tetragonal Hf<sub>3</sub>Ti<sub>2</sub>Co<sub>2</sub>Pd<sub>13</sub> [P4/mmm]
functional: r²SCAN
remark: the magnetic order is undecided
maximum local moment m<sub>max</sub>: 1.62 μ_B
spontaneous magnetization: 0.00 T
absolute value of the spin polarization at E<sub>F</sub>: 0.00 %
energy advantage of parallel spin alignment over the best alternative arrangement: -1 meV per magnetic atom

monoclinic MnZrSe<sub>3</sub> [P2<sub>1</sub>/m]
functional: r2SCAN+rVV10
maximum local moment m<sub>max</sub>: 4.29 μ_B
spontaneous magnetization: 0.00 T
energy advantage of parallel spin alignment over the best alternative arrangement: -158 meV per magnetic atom